At the r²SCAN level, Ac4Rh3 in C2/m shows an ε′(633 nm) of 6.2 and an imaginary part of the relative permittivity at 633 nm of 19.